{"formula": "zinc-blende HfC", "sg": "F-43m", "case": "at 8 GPa", "xc": "rev-vdW-DF2", "theoretical band gap [eV]": 0.21}